{"compound": "SrHfCu2Sb4", "space_group": "P4mm", "system": "under 2 GPa", "method": "MACE-MPA-0 (machine-learned potential)", "cell volume per atom [Å³/atom]": 23}